Simulation summary

r²SCAN gives the vacancy Frank partial in boron phosphide (BP) (F4̄3m) (Burgers vector 1/3⟨111⟩, line along ⟨110⟩, fault plane (111), core structure: 5/7 ring, with every atom fourfold, dipole array with cores 13 Å apart) (remark: not checked against measurements) a prelogarithmic energy factor of 0.687 eV/Å and an excess volume per unit length, mean of the B and P cores of 1.9 Å³/Å.

r²SCAN gives the vacancy Frank partial in silicon carbide (SiC) (P6₃mc) (4H form, displacement vector 1/4[0001], line sense along ⟨11-20⟩, bounding a fault on (0001), best core structure found by energy, cores of the dipole array 16 Å apart) (remark: not checked against measurements) a prelogarithmic energy factor of 0.785 eV/Å and an excess volume per unit length, mean of the C and Si cores of 1.5 Å³/Å.